DFT results

EuZnSn (Pnma) / r²SCAN / density of states at the Fermi energy: 0.30 per eV per atom
hexagonal AcIr$_3$Ge$_2$ (P6/mmm, #191) / r²SCAN / density of states at the Fermi energy: 0.22 per eV per atom